Calculated properties

Formula, Symmetry, Case, Theory, Result
ZnBeSe2, I-42d, (110) surface, r2SCAN, adsorption energy of whole H2 in r2SCAN -0.06 eV
Ti3Se, No. 63, -, the RPA on the volume (on r²SCAN's orbitals), volume by the RPA 16.42 Å³ per atom
TaV3C2, No. 74, -, r²SCAN+rVV10, formation energy -0.51 eV/atom
Cu2MgGeTe4, No. 121, -, HSE06+D3, calculated band gap 1.01 eV